K2SrPbI6 (Fm-3m) by MS-B86bl (remark: doubtful: it includes the strain energy of another functional's geometry) → formation energy -1.27 eV per atom
V4Fe5Ga (P4/mmm) by r²SCAN (remark: doubtful) → volume 12.6 Å³ per atom
CsScZnF6 (P312) by PET-MAD-S 1.6+D3(BJ) (machine-learned potential) → volume 18.3 Å³ per atom
Ca2MnBr6 (R-3) by DD-RSH-CAM → largest spin moment on one atom 4.681 μB